Simulation summary

formula, symmetry, case, expt., theory, remark, calculated Eg^dir [eV]
galena (PbS), Fm-3m, -, "smallest direct gap 0.41 eV (rocksalt, 300 K)", HSE06@PBE, -, 0.812
Cd₂STe, No. 156, -, -, PBE, doubtful: the gap is so narrow that the bands may be crossed or inverted, 0.125
Cd₅ZnTe₆, No. 157, +2% biaxial strain in the (0001) plane, -, HSEsol, -, 1.341
Au₃Y₃Sb₄, No. 220, "+2.4% biaxial strain in the (001) plane, other dimensions held", -, HSE06@PBE, -, 1.024
HfZrSiGeO8, I-4m2, -, -, HSE06@PBE, -, 6.886
BaPI, No. 9, -2.4% biaxial strain in the (100) plane, -, HSE06@PBE, -, 0.723
8H-carborundum, -, started as P63mc (form 1), "SiC (3C, F-43m): smallest direct gap 6.0 eV (298 K)", r²SCAN+D3(BJ), -, 3.287
ZnPbSSe, No. 156, +0.75% uniaxial strain along [1-100], -, PBE+D3(BJ), -, 0.316
SnTiBa₂O₆, No. 123, -, -, r²SCAN, -, 2.458
cubic rubidium trifluorocadmate, -, -, -, PBE+U, -, 4.771
LiCuIn2Te4, I-4, -, -, HSE06, -, 1.505
Mg₂BaSb₂, No. 164, -, -, RPBE, -, 1.398